| compound | space group | system | functional | remark | computed band gap [eV] | lab value |
|---|---|---|---|---|---|---|
| Be4CdZn3Te8 | P3m1 | - | PBEsol0 | - | 2.72 | - |
| In3GaNAs3 | Cm | - | HSE | - | 0.00 | - |
| wolframite-type InVO4 | P2/c | +1.5% biaxial strain in the (001) plane | GGA-PBEsol | - | 1.65 | - |
| SnPbS2 | Pm | - | r2SCAN0+SOC | doubtful: the cells may differ in a second way, such as a distortion that only some of them made, so their differences needn't come from the stated change | 1.31 | SnPbS2 (Pnma): optical gap 1.05 eV |
| Ca2La4CoNi3 | Cm | +1% biaxial strain in the (001) plane | HSE | - | 0.00 | - |
| InB3AsSb3 | P3m1 | - | r²SCAN | - | 0.00 | - |
| Cs2PdBr3Cl | Amm2 | - | LC-ωPBE | - | 8.29 | - |
| Pb2HgO2I2 | C2/m | - | rMGGAC | - | 2.29 | - |
| η-AuSn4 | Ccce | +1.6% uniaxial strain along [001], other dimensions held | rMS-RPBEl | - | 0.00 | - |
| ordered Ge0.125Si0.875 | Pmm2 | +2% uniaxial strain along [001] | LDA | - | 0.32 | - |
| MgHf3C | Pm-3m | - | HSE | - | 0.00 | - |
| Ca5B3O9F | Cm | +1.5% uniaxial strain along [010], other dimensions held | HSE | - | 5.99 | - |